* decomposition of adsorbed Ru(acac)(CO) to adsorbed Ru(CO) and adsorbed acetylacetonate on the (10-15) surface of ruthenium, acac: acetylacetonate: rev-vdW-DF2 (remark: this method missed its lab check; the barrier may be too low, as DFT didn't follow the whole path) transition-state energy relative to the adsorbed reactant 0.49 eV